Simulation summary

BaCdAsF (space group P4/nmm, #129) by DFT-HSE06 -> magnetic moment 0.00 μ_B/atom